Simulation summary

At the HSE06 hybrid DFT level, the In5Sn6(100) surface [C2/m] (9.1 Å film) (remark: doubtful: it includes the strain energy of another functional's geometry) shows a surface formation energy of 0.4 J/m².

According to r2SCAN meta-GGA, the WMo2Ru3(11-20) surface [P-6m2] (5.5 Å film) has a surface formation energy of 2.9 J/m².

At the r2SCAN meta-GGA level, the TiTaO4(001) surface [P2/c] (5.0 Å film) shows a surface formation energy of 1.3 J/m².

At the PET-OMat-S (machine-learned potential) level, the (11-20) surface of AgMnSe2 [R3m] (5.5 Å film) (remark: not the ground state) shows a surface formation energy of 0.2 J/m².

According to DFT-LDA, the TaRh(101) surface [P4/mmm] (4.6 Å film) (remark: doubtful: it includes the strain energy of another functional's geometry) has a surface formation energy of 2.6 J/m².

At the r2SCAN+rVV10 level, the Ni7Al(100) surface [I4/mmm] (5.2 Å film) (remark: doubtful: it includes the strain energy of another functional's geometry) shows a surface formation energy of 2.8 J/m².

At the DFT (PBEsol) level, the Sr2NiCu3Si2(11-20) surface [P3m1] (8.1 Å film) shows a surface formation energy of 1.2 J/m².

According to r2SCAN meta-GGA, the (110) surface of Mn2IrSi [F-43m] (4.1 Å film) has a surface formation energy of 1.2 J/m².

According to SevenNet-0 (machine-learned potential), the (10-11) surface of AlB2-type ScB2 [P6/mmm] (8.5 Å film) has a surface formation energy of 1.8 J/m².

At the SOGGA level, the Pd7Ni5(100) surface [C2/m] (5.4 Å film) (remark: doubtful: it includes the strain energy of another functional's geometry) shows a surface formation energy of 2.1 J/m².

At the vdW-DF-C09 level, the Ti2Pt2In(100) surface [P4/mbm] (7.4 Å film) (remark: doubtful: it includes the strain energy of another functional's geometry) shows a surface formation energy of 2.3 J/m².

According to r2SCAN meta-GGA, the VWGe4(101) surface [P4/mmm] (9.1 Å film) has a surface formation energy of 1.6 J/m².